First-principles data

HgCd3Se2Te2 [R3m]; AK13; electron effective mass: 0.13 m_0
WO3 [P-421m]; r2SCAN (remark: doubtful); electron effective mass: 0.37 m_0 [measured: WO3 (P21/c): electron mass = 0.9 m_e (298 K, approximate value)]
BaNaSeF [P4/nmm]; r2SCAN; electron effective mass: 0.35 m_0
Mg2GaAl3O8 [R3m], +1.2% biaxial strain in the (10-10) plane; PBEsol; electron effective mass: 0.33 m_0
Be2ZnHg5S8 [C2]; PBEsol; electron effective mass: 0.10 m_0
PbZnTe2 [R3m], +1% biaxial strain in the (0001) plane; rVV10 (remark: doubtful); electron effective mass: 0.36 m_0
Sr2Ta2O7 [Cmc2_1], +1% biaxial strain in the (001) plane; r2SCAN; electron effective mass: 0.77 m_0
M-type LuTaO4, +1% biaxial strain in the (001) plane; SOGGA11 (remark: doubtful); electron effective mass: 1.53 m_0
Mg2MnSe3 [Imm2], at 2 GPa; PBEsol; electron effective mass: 1.74 m_0
KAlTe2 [P4_2/m], -1.5% biaxial strain in the (001) plane; r2SCAN; electron effective mass: 0.71 m_0
CO2 [P42/mnm], at 1 GPa; rVV10; electron effective mass: 0.73 m_0
ScHOSe [Cmc21]; r2SCAN+rVV10 (remark: doubtful); electron effective mass: 1.83 m_0